Calculated properties

DFT (r2SCAN) gives a (010)-oriented surface of AlGaInP3 (No. 44) (4.0 Å thin film) an ionization potential of 5.75 eV.

r2SCAN+D3(BJ) gives a two-dimensional crystal of tolbachite (copper(II) chloride) (No. 12) (3 monolayers) an ionization potential of 7.13 eV.

DFT (PBEsol) predicts that a (001)-oriented surface of scheelite-type lead tungstate (No. 88) (9.0 Å thin film) has an ionization potential of 6.99 eV.

DFT (LDA) predicts that the (10-10) surface of wurtzite MgTe (P63mc) (8.0 Å film) has an ionization potential of 6.18 eV.

PBEsol+D3(BJ) predicts that a two-dimensional crystal of BiSbS3 (No. 11) (layer number N = 1) has an ionization potential of 5.95 eV.

DFT (LDA) gives a two-dimensional crystal of ε-indium monoselenide (2 monolayers) an ionization potential of 5.86 eV.

DFT (LDA) predicts that a (11-20)-oriented surface of AlGaIn2N4 (No. 156) (6.7 Å thin film) has an ionization potential of 5.82 eV.

hybrid DFT (HSE06) predicts that a two-dimensional crystal of WMo2Te6 has an ionization potential of 5.13 eV.

DFT (PBE) gives a (11-20)-oriented surface of In2CS (No. 160) (7.7 Å thin film) an ionization potential of 4.92 eV.

In the lab, KCl (Fm-3m) shows an ionisation energy of 8.72 eV (photoelectric threshold). hybrid DFT (HSE06) predicts that a (001)-oriented surface of B1 potassium chloride (18.7 Å thin film) has an ionization potential of 7.22 eV.

PW91 predicts that the (11-20) surface of Al2PAs (R3m) (9.9 Å film) has an ionization potential of 5.40 eV.

HSEsol gives the (110) surface of BeO (P42/mnm) (8.2 Å film) (remark: doubtful: the cell's symmetry or starting geometry may have kept it from a lower structure) an ionization potential of 6.25 eV.